Simulation summary

* HfTiS3Se (space group Cm), +3.6% shear strain between [001] and [010]: r2SCANh calculated smallest direct gap 0.913 eV
* TlNiAlF6 (space group P312), +3.6% biaxial strain in the (0001) plane, other dimensions held: mBJ largest spin moment on one atom 1.882 μB
* TaNb5C3S6 (space group Cm): optB86b-vdW (remark: doubtful: it includes the strain energy of another functional's geometry) formation energy -1.07 eV/atom
* Y4Ge2SeS (space group R3m): SevenNet-0 (machine-learned potential) volume 24.3 Å³/atom
* GaAlPAs (space group P3m1), +3% biaxial strain in the (0001) plane: GFN1-xTB (tight binding) volume 23.3 Å³/atom
* Ti2TaVN2 (space group P4mm): PET-OMat-S (machine-learned potential) bulk modulus 207 GPa
* Cr3Ge (space group P63/mmc): WC calculated band gap 0.00 eV; vs experiment: Cr3Ge (A15, Pm-3n): band gap 0 eV (a metal, no gap)
* Mo5Al2C3 (space group R-3m): PET-OMat-S (machine-learned potential) formation energy -0.15 eV/atom
* Sr3SnH2 (strontium tin hydride) (space group Cmcm): PBEsol+D3(BJ) (remark: doubtful: the gap is so narrow that the bands may be crossed or inverted) calculated smallest direct gap 0.127 eV
* K3NaAg2SbBi (space group P1): PET-OMat-S (machine-learned potential) shear modulus (Hill average) 7.06 GPa, Young's modulus (Hill average) 18.48 GPa, highest zone-centre vibration of the computed cell 172.9 cm⁻¹, energy relative to the Pm order with 48% unlike pairs 0.365 meV/atom, Poisson's ratio (Hill average) 0.309, longitudinal speed of sound in a polycrystal 2.478 km/s
* RbInI4O12 (space group C2): M06-HF calculated smallest direct gap 11.13 eV
* Ti4MnPd3 intermetallic (space group P4/mmm): PET-OMat-S (machine-learned potential) elastic constant C44 56.66 GPa, Poisson's ratio (Hill average) 0.367, longitudinal speed of sound in a polycrystal 5.205 km/s, transverse speed of sound in a polycrystal 2.382 km/s, elastic Debye temperature 323.1 K